Calculated properties

With a mean-field microkinetic model on optB88-vdW//rev-vdW-DF2 (worse than guessing on published processes), we obtain for thermal ALD of Ru on Ru(10-15) from Ru(PhEt)(chd), then H2 (doses: 10 Pa for 2 s then 100 Pa for 10 s, with 5 s purges, PhEt: ethylbenzene, chd: 1,3-cyclohexadiene) (remark: this model missed its lab check; every site acts as a step edge in the model; the precursor already loosens a ligand as it lands; the model has no sink for the precursor's carbon, so any that stays limits growth; no growth of Ru; that may be false, as this functional puts deposition too far uphill) a net Ru growth per cycle (100 °C) of 0.12 atoms/nm².